DFT results

formula  symmetry  system  method  result
wurtzite GaN  P63mc  B on Ga's site next to Cd on Ga's site, charge 0, spin 1/2, about C1 symmetry, nucleus: Ga with 4 N at 1.93 to 2.03 Å, 2.03 Å from the atom with the most spin  DFT-HSE06  ⁶⁹Ga quadrupole coupling constant 22.4 MHz; EFG asymmetry (V$_{xx}$ − V$_{yy}$)/V$_{zz}$ 0.40; site spin magnetisation (Voronoi-cell integration) -0.007 electrons; local s-channel spin population (PAW-sphere projection) -0.005 electrons; integrated p spin density inside the atomic PAW sphere -0.009 electrons; d-orbital spin population in the atom's PAW sphere 0.007 electrons
monoclinic Ga$_2$O$_3$  -  pair made of aluminum substituting for gallium and zinc substituting for gallium, charge +1, spin 1, on the Ga site with 4 O at a mean 1.84 Å and the Ga site with 6 O at a mean 2.00 Å, about C1 symmetry, nucleus: Ga with 4 O at 1.81 to 1.91 Å, 4.82 Å from the atom with the most spin  DD-PBE0 on HSE06 geometries  ⁶⁹Ga quadrupole coupling constant 31.1 MHz; site spin magnetisation (Voronoi-cell integration) -0.006 electrons